Calculated properties

monoclinic potassium gold chloride (K$_{5}$AuCl$_{4}$) [C2/m]
functional: r2SCAN+rVV10
magnetic moment: 0.00 Bohr magnetons per atom